Computed values

Within the learned potential PET-MAD, at its own relaxed structure and not DFT's, monoclinic Zn2Ru2O5 [P2_1/m] is found to have a mean atomic volume of the MLFF-optimized structure of 11.31 Å³ per atom, a MLFF-predicted E_form after MLFF relaxation of -1.225 eV per atom and a formation energy with respect to competing phases, with relaxations and energies from the same ML interatomic potential of 104 meV per atom.
Within r2SCAN+rVV10, ZnInTe [Amm2] is found to have a volumetric mass density of 6.18 g/cm³, an energy relative to competing phases of 20 meV per atom, a cohesive energy (E_coh) of 2.61 eV per atom and a density of states at the Fermi energy of 0.15 per eV per atom.
Within r2SCAN+rVV10, monoclinic Au2Sc2SnS4 [Pm] is found to have a magnetic moment of 0.0 μB per atom.
monoclinic zinc orthotellurate (Zn3TeO6) [C2/c] was studied in HSE06, where its calculated min. direct gap equals 3.32 eV.
Within the RPA on formation and cohesion (on r2SCAN's orbitals), WC-type molybdenum mononitride is found to have an atomisation energy per atom within the random phase approximation (RPA) of 5.85 eV per atom and an E_f (RPA) of -0.30 eV per atom. Experiment gives MoN (phase not stated) a formation enthalpy of -17 kcal/mol.
Li3Fe2O5 [C2/c] was studied in r2SCAN+U, where its magnetic moment equals 0.0 μB per atom.
Within r2SCAN, cubic Sr4S3 [I-43m] is found to have a volume of 32 Å³ per atom.
Within r2SCAN+U, LiCo2F6 [C2] is found to have a volume of 11 Å³ per atom.
Within r2SCAN, quasi-harmonic to first order, orthorhombic Li3Nb3Mo4B20 [Imm2] is found to have a direction-averaged linear expansion coefficient αL(300 K) computed with the r2SCAN functional of 5.5 ×10⁻⁶ K⁻¹, a mean linear CTE (300–1000 K, r2SCAN) of 7.5 ×10⁻⁶ K⁻¹, a Grüneisen γ (300 K, r²SCAN) of 1.43 and a constant-volume thermal pressure coefficient at 300 K from the r2SCAN functional of 4.19 MPa/K.
Within r2SCAN, monoclinic CuHfVO5 [P2_1/c] is found to have a volumetric mass density of 7.27 g/cm³, an energy relative to competing phases of 71 meV per atom and a cohesive energy (E_coh) of 6.20 eV per atom.
monoclinic ScSb3Te6 [P2_1/m] was studied in r2SCAN+rVV10, where its energy relative to competing phases equals 5 meV per atom.
triclinic YScO2(O2) [P-1] was studied in r2SCAN, where its ΔHf equals -3.2 eV per atom.